| Crystal | Functional | Density [g/cm³] | Number density [atoms/nm³] | Mean coordination of the cations |
|---|---|---|---|---|
| Si0.39Sr0.39Ta0.22OxNy glass (N/(N+O) = 0.37) | a learned potential | 4.791 | 66.07 | 5.357 |